Computed values

bare TiN film surface, (100) orientation, reaction HfCl4 → HfCl3* + Cl* (dissociative adsorption), periodic surface cell, 1.16 nm² by transition-state theory on rev-vdW-DF2//r2SCAN+rVV10 (remark: r2SCAN+rVV10 missed its lab check on barriers; its electronic state is in doubt) → log10 k_ads→TS (k in s⁻¹) at 100 °C -7.1, log10 k_ads→TS (k in s⁻¹) at 200 °C -2.8, log10 k_ads→TS (k in s⁻¹) at 300 °C 0.0, log10 k_ads→TS (k in s⁻¹) at 400 °C 2.0
α-aluminum oxide [R-3c], As-for-Al substitution (As_Al), relaxed off-site As configuration, -2 charge state by GGA-PBEsol → interatomic distance from As to each of its 3 nearest O among the neighbours of As and of its original site 2.00 Å, spring constant for stretching between arsenic and each of the 3 closest oxygen atoms adjacent to it or to its initial position 7.3 eV/Å², d(As–O) for the 4th–6th nearest O atoms among those neighbouring As or its original site 2.77 Å, As–O stretching force constant for the 4th to 6th nearest O among the neighbors of As and of its initial site 1.5 eV/Å²
germanium, substitutional Si atom (Si_Ge), charge state q = 0 by GGA-PBEsol → shortest Si–Ge distance around Si (×4) 2.43 Å
cubic nickel monoaluminide [Pm-3m], self-supporting film (orientation (111), thickness 0.74 nm), 9 atomic planes, Al termination on each side, ordered Cl adsorption on the top surface at 7.1 atoms nm⁻², [1-21] transport at 300 K by PBEsol on rescaled r2SCAN geometries (remark: not checked against measurements) → ballistic conductance normalised to width 8.80 G₀/nm, ballistic conductance normalised to cross-sectional area 0.917 ×10¹⁵ S/m², ballistic conductance per unit area relative to bulk 0.874, (σ/τ)/(σ/τ)_bulk at equal constant τ 0.798, ballistic conductance normalised by that of the bare film for the same transport direction 0.925
F atom elimination from ReF2 upon gas-phase electron capture to leave the ReF⁻ anion by CCSD(T)//ωB97X-D3(BJ) (remark: not checked against measurements) → thermodynamic threshold energy at 0 K 4.01 eV
La-substituted polar orthorhombic Hf0.75Zr0.25O2 with La on 12.5% of cation sites and 3.12% of the O sites vacant to compensate it, unstressed, one Hf21Zr7La4O62 special quasi-random structure, single-domain, long axis labelled 1, positive 3 along the polarization relative to the fluorite parent phase by r2SCAN meta-GGA (remark: not checked against measurements; uncertain, as one strain is very soft) → piezoelectric coefficient d31 -27.2 pm/V, piezoelectric coefficient d32 -10.0 pm/V, piezoelectric coefficient d15 20.5 pm/V, piezoelectric coefficient d24 20.6 pm/V
gas-phase dissociative electron attachment e⁻ + SiBr(NMe2)3 → SiBr(NMe2)2⁻ + NMe2 by B2GP-PLYP-D3(BJ)//ωB97X-D3(BJ) (remark: not checked against measurements) → thermodynamic threshold energy at 0 K 2.45 eV
isolated system of one neutral lithium atom and one neutral lutetium atom, pair potential normalized to the Coulomb repulsion of the bare nuclei, lowest electronic state obtained by scalar-relativistic r2SCAN (remark: not checked against measurements) → V(r)/[Z₁Z₂e²/(4πε₀r)] at a separation of 0.125 Å 0.368, V(r)/[Z₁Z₂e²/(4πε₀r)] at a separation of 0.15 Å 0.316, V(r)/[Z₁Z₂e²/(4πε₀r)] at a separation of 0.2 Å 0.234, V(r)/[Z₁Z₂e²/(4πε₀r)] at a separation of 0.25 Å 0.176, V(r)/[Z₁Z₂e²/(4πε₀r)] at a separation of 0.3 Å 0.137, V(r)/[Z₁Z₂e²/(4πε₀r)] at a separation of 0.35 Å 0.109